First-principles data

- Ga-site Al with added F close to the a-Al2O3/a-InGaZnO4 interface, 2.2 angstroms inside the InGaZnO4 (amorphous) from interface 1: hybrid DFT (HSE06) (remark: one site in one model; an unsure charge correction; not checked against measurements) energy required to remove the F atom to a free atom, with the Fermi level at the CBM of amorphous InGaZnO4 3.79 eV